Task: estimate the DFT (r2SCAN) result for the (110) surface plane of TcLaSi in P2$_1$3.
Answer: γ$_{surf}$ 0.61 J/m2

Q: What does r2SCAN+rVV10 give for the (001) surface plane of RhNbTh in P4/nmm?
A: The workfunction is 2.85 eV.

Task: estimate the DFT (r2SCAN) result for the (0001) surface of Na2IrB in P-3m1.
Answer: γ$_{surf}$ 1.11 J/m2

Task: estimate the B3LYP-D3(BJ) saddle energies with OrbMol vibrations in transition-state theory and a hole-coating simulation result for SnMe3(OCH2CF3), 250 °C.
Answer: log₁₀ of the exposure P·t required to coat the hole, in Pa·s 4.29 and decimal logarithm of the fractional coverage on the more slowly coated surface -0.61

Task: estimate the DFT (r2SCAN) result for MgLaSi in P4/nmm.
Answer: average volume per atom 24.4 Å^3/atom

Task: estimate the r2SCAN+rVV10 result for the (021) surface plane of TaHf in Cmme.
Answer: γ$_{surf}$ 2.17 J/m2

Q: What does r2SCAN+rVV10 give for ZnSnF6 in R-3?
A: The formation enthalpy is -2.73 eV/atom.

Task: estimate the r2SCAN+rVV10 result for NiTh in Cmcm.
Answer: net spin moment 0.07 μB per atom

Q: What does hybrid DFT (HSE06) give for TiInSeBr$_5$ in P2?
A: The calculated electronic band gap is 1.64 eV.

Q: What does DD-r2SCANH with spin-orbit coupling give for alpha-NaFeO2-type SrHfN2 in R-3m?
A: The difference between the lowest direct and fundamental band gaps (E$_{dir}$ − E$_g$) in DD-r2SCANH is 0.62 eV.

Task: estimate the GW (G₀W₀@r2SCAN) result for Al$_4$GeAs$_4$O$_{18}$ in Cmm2.
Answer: calculated electronic band gap 3.97 eV

Task: estimate the DFT (r2SCAN) result for Ag$_3$AsS$_4$ in Pmn2$_1$.
Answer: density ρ 4.84 g cm⁻³, decomposition energy (negative if stable) -2 meV per atom and cohesive energy 3.06 eV/atom

Q: What does DFT (PBE) give for the (110) surface plane of Zn$_3$V in Pm-3m?
A: The γ$_{surf}$ is 1.79 J/m2.

Q: What does r2SCAN+rVV10 give for Ba2ThC6 in P21/c?
A: The density ρ is 5.40 g cm⁻³, the decomposition energy (negative if stable) is 33 meV per atom, the cohesive energy is 6.53 eV/atom and the total density of states (TDOS) at E$_F$ is 0.20 per eV per atom.

Task: estimate the r2SCAN+rVV10 result for WBaS$_4$ in I-4.
Answer: formation enthalpy -1.25 eV/atom

Task: estimate the RPBE result for the (011) surface plane of Ni$_2$TbLaSi$_4$ in Amm2.
Answer: RPBE adsorption energy of N -1.00 eV